Calculated properties

Q: What does r²SCAN+rVV10 give for the previously adsorbate-free (10-10) face of AlN loaded with 4.3 HCl per square nanometer (lateral cell area of 0.93 nm²)?
A: The Q_Bader (mean) of added Cl bound to 1 Al is -0.83 e and the mean Cl-Al bond distance for added Cl coordinated to 1 Al is 2.141 angstrom.

Task: estimate the r²SCAN+rVV10 result for a rearranged form of bare β-Ga2O3(010), after adsorbing 20.4 H per nm² (1.37 nm² cell) (remark: a rebuilt layer, which a real surface needn't reach).
Answer: Q_Bader (mean) of added H bound to 1 O 0.61 e and mean H-O bond distance for added H coordinated to 1 O 0.979 angstrom

Q: What does r²SCAN+rVV10 give for N-covered Ir(111) at a coverage of 15.7 N atoms/nm², starting from the clean surface (lateral cell area of 0.76 nm²) (remark: a rebuilt layer, which a real surface needn't reach)?
A: The Q_Bader (mean) of added N bound to 3 Ir is -0.76 e and the mean N-Ir bond distance for added N coordinated to 3 Ir is 1.940 angstrom.

Q: What does r²SCAN+rVV10 give for F-containing amorphous HfO2 (restructured, HF uptake of 5.0 molecules nm⁻²) (lateral cell area of 1.20 nm²) (remark: a rebuilt layer, which a real surface needn't reach; one patch of a glass that a learned potential made)?
A: The ⟨Q_Bader⟩ for added F bound to 2 Hf, the highest of which is more than 0.6 Å above it is -0.78 e and the average bond distance r(F–Hf) for added F located more than 0.6 Å below the topmost of its 2 bonded Hf is 2.177 angstrom.

Task: estimate the r²SCAN+rVV10 result for initially bare TiN(100) in which 8.4 N per nm² have been substituted by O (lateral cell area of 0.71 nm²).
Answer: Q_Bader (mean) of added O bound to 5 Ti -1.46 e and mean O-Ti bond distance for added O coordinated to 5 Ti 2.176 angstrom

Q: What does r²SCAN+rVV10 give for N-covered Al(110) at a coverage of 2.2 N atoms/nm², starting from the clean surface (lateral cell area of 0.90 nm²) (remark: a rebuilt layer, which a real surface needn't reach)?
A: The ⟨Q_Bader⟩ for added N bound to 4 Al, the highest of which is more than 0.6 Å above it is -2.57 e and the average bond distance r(N–Al) for added N located more than 0.6 Å below the topmost of its 4 bonded Al is 1.889 angstrom.

Task: estimate the r²SCAN+rVV10 result for formerly bare GaN(10-10) after exchanging 1.0 N per nm² for Cl at 3 Cl per N (lateral cell area of 0.99 nm²).
Answer: Q_Bader (mean) of added Cl bound to 1 Ga -0.60 e and mean Cl-Ga bond distance for added Cl coordinated to 1 Ga 2.147 angstrom

Q: What does r²SCAN+rVV10 give for Si(110):H with one H on every top-layer Si atom, after uptake of 4.8 HF per nm² (lateral cell area of 1.25 nm²) (remark: a rebuilt layer, which a real surface needn't reach)?
A: The Q_Bader (mean) of added H bound to 1 Si is -0.67 e and the mean H-Si bond distance for added H coordinated to 1 Si is 1.484 angstrom.

Q: What does r²SCAN+rVV10 give for initially bare α-Al2O3(0001), after adsorbing 2.9 HCl per nm² (1.37 nm² cell)?
A: The Q_Bader (mean) of added Cl bound to 1 Al is -0.83 e and the mean Cl-Al bond distance for added Cl coordinated to 1 Al is 2.100 angstrom.

Task: estimate the r²SCAN+rVV10 result for initially bare wurtzite ZnO(10-10), after adsorbing 8.9 H per nm² (1.34 nm² cell).
Answer: Q_Bader (mean) of added H bound to 1 Zn -0.39 e and mean H-Zn bond distance for added H coordinated to 1 Zn 1.552 angstrom

Task: estimate the r²SCAN+rVV10 result for β-Si3N4(0001) terminated by 6.0 NH2 and 6.0 NH per nm², after substitution of 4.0 NH2 per nm² by Cl (lateral cell area of 1.50 nm²).
Answer: Q_Bader (mean) of added Cl bound to 1 Si -0.80 e and mean Cl-Si bond distance for added Cl coordinated to 1 Si 2.084 angstrom

Q: What does r²SCAN+rVV10 give for Br-covered Cu(100) at a coverage of 1.0 Br atoms/nm², starting from the clean surface (lateral cell area of 1.01 nm²)?
A: The Q_Bader (mean) of added Br bound to 4 Cu is -0.48 e and the mean Br-Cu bond distance for added Br coordinated to 4 Cu is 2.575 angstrom.

Task: estimate the r²SCAN+rVV10 result for OH-terminated amorphous InGaZnO4 (restructured, HCl uptake of 3.4 molecules nm⁻²) (lateral cell area of 1.16 nm²) (remark: a rebuilt layer, which a real surface needn't reach; one patch of a glass that a learned potential made).
Answer: Q_Bader (mean) of added Cl bound to 1 Zn -0.69 e and mean Cl-Zn bond distance for added Cl coordinated to 1 Zn 2.282 angstrom

Q: What does r²SCAN+rVV10 give for the reconstructed fluorinated monoclinic ZrO2(-111) surface bearing F, after adsorption of 6.0 HF/nm² (lateral cell area of 1.33 nm²) (remark: a rebuilt layer, which a real surface needn't reach)?
A: The Q_Bader (mean) of added F bound to 1 Zr is -0.68 e and the mean F-Zr bond distance for added F coordinated to 1 Zr is 1.921 angstrom.

Q: What does r²SCAN+rVV10 give for F-covered Mo(110) at a coverage of 14.3 F atoms/nm², starting from the clean surface (lateral cell area of 0.84 nm²)?
A: The Q_Bader (mean) of added F bound to 3 Mo is -0.69 e and the mean F-Mo bond distance for added F coordinated to 3 Mo is 2.200 angstrom.